GW (G₀W₀@r2SCAN) run on SbInF₆ in R3̄ finished: theoretical direct gap E_g,dir = 6.003 eV
SevenNet-l3i5 (machine-learned potential) run on MgCdCa2O4 in R3m finished: Voigt–Reuss–Hill shear modulus = 22.16 GPa, VRH Young's modulus = 60.99 GPa, elastic constant C11 = 119.4 GPa, elastic constant C12 = 61.62 GPa, elastic constant C13 = 57.18 GPa, elastic constant C33 = 147.7 GPa
DFT (r2SCAN) run on Ti₃Se in R3̄c finished: enthalpy of formation = -0.3 eV per atom
PET-OMAD-S (machine-learned potential) run on GaHf₂Si₃ in R3̄m finished: Voigt–Reuss–Hill shear modulus = 16.07 GPa, VRH Young's modulus = 46.26 GPa, elastic constant C11 = 168.7 GPa, elastic constant C12 = 115.1 GPa, elastic constant C13 = 116.0 GPa, elastic constant C33 = 129.5 GPa
DFT (PBEsol) run on hcp Zn in P63/mmc, started as Cmcm finished: ρ_ph(300 K) in the ab plane = 5.292 μΩ-cm, phonon-limited resistivity along the c axis at 300 K = 5.916 μΩ-cm, total EPC strength λ = 0.409, 300 K electron mean free path = 17.98 nm; vs experimental value: resistivity 5.9 μΩ cm (hexagonal, single crystal, in the basal plane, 298 K), resistivity 6.1 μΩ cm (single crystal, along c), electron–phonon coupling constant 0.38 (by McMillan's formula, from Tc and Debye temperature, mu* = 0.1)
PET-OMAD-S (machine-learned potential) run on rock-salt MgSe, -1% biaxial strain parallel to (001) finished: V/N = 20 A^3/atom
MS2 run on AlGa₃PAs₃ in Pmm2, +3% biaxial strain parallel to (001) finished: theoretical band gap = 1.1 eV
HSE06+BSE run on In₂CN₂O₂ in P6₃/mmc finished: refractive index n at 589 nm with electron-hole interaction = 2.193
DFT (PBEsol) run on K5AgO2Po in P4/mmm finished: enthalpy of formation = -1.0 eV per atom
DFT-LDA run on Ga₃BN₄ in P4̄3m finished: V/N = 10 A^3/atom
M06-SX run on BaV2F6 in P-31m (remark: not the ground state) finished: largest local magnetic moment (spin contribution) = 2.750 Bohr magnetons
DFT (PBEsol) run on Ga4AlSb5 in Imm2, +4.5% shear strain between [001] and [010] (remark: doubtful: the gap is so narrow that the bands may be crossed or inverted) finished: theoretical direct gap E_g,dir = 0.141 eV; vs experimental value: Al0.2Ga0.8Sb (alloy, F-43m): band gap 0.94 eV (300 K, cast ingot, p-type 8.6e17 to 2.8e18 cm-3, optical)